Calculated properties

With HSE, we obtain for As3 K3 Mg1 O12 Zn2 (space group No. 5) a computed electronic band gap of 5.3 eV.
Calculations on Sb1 Sc2 (101) (space group No. 129) (11.0 Å thick) with HSE yield a computed electronic band gap of 0.0 eV.
Calculations on B4 Pd5 Pt1 (space group No. 5) with r²SCAN yield a computed electronic band gap of 0.0 eV.
Calculations on Al3 Cu1 Y2 (space group No. 194) with BEEF-vdW yield a computed electronic band gap of 0.0 eV.
With HSE, we obtain for Au2 Ba2 Sn1 (010) (space group No. 71) (9.6 Å thick) a computed electronic band gap of 0.0 eV.
With rev-vdW-DF2, we obtain for a 2D sheet of Ga1 In1 Se2 (space group No. 12) (1-layer) a computed electronic band gap of 1.5 eV.
Calculations on Nb1 V5 W4 (110) (space group No. 123) (4.3 Å thick) with MS-B86bl yield a computed electronic band gap of 0.0 eV.
With HSE, we obtain for Mo2 Nb3 Ru1 (010) (space group No. 65) (13.5 Å thick) a computed electronic band gap of 0.0 eV.